r2SCAN meta-GGA gives gallium on the aluminum sublattice at the Sb-core 90° Shockley partial dislocation in AlSb in F4̄3m, cubic (Burgers vector 1/6⟨112⟩, line along ⟨110⟩, glide plane (111), core structure: glide set, with the double-period reconstruction, one defect per 17.5 Å of line) a distance from Ga to its nearest atom (at the core, charge 0) of 2.62 Å, a Löwdin charge of Ga (at the core, charge 0) of -0.18 e, a distance of its best site from the core's centre (charge 0) of 4.8 Å and an excess Voronoi volume of its best site in the clean core (charge 0) of -3.4 %. HSE06 hybrid DFT predicts that a substitutional Au impurity adjacent to a Si interstitial in diamond cubic Si in Fd3̄m, cubic (spin state with total moment 1 μB for defect charge 0 and 0 μB for defect charge -1, metastable form of the defect at charge 0) (remark: it has rearranged away from the named sites; one charge is never the lowest (negative U); other motions may carry the capture; the carrier changes its orbital on the way; one vibration describes it poorly; such barriers missed their lab check, and real ones can be far lower) has a Marcus capture barrier (hole capture at charge -1) of 0.05 eV.